{"formula": "VSi", "sg": "Amm2", "case": "(010) surface, 10.5 Å film", "xc": "revPBE", "density of states N(E) averaged over approximately E_F ± 0.2 eV [states/eV per atom]": 0.690}
{"formula": "rhombohedral ordered Si₀.₇₅Ge₀.₂₅O₂", "sg": "R3̄, #148", "case": "Al_Si defect, 1 out of 6", "xc": "MACE-MPA-0 (machine-learned potential)", "substitutional energy [eV]": -0.05}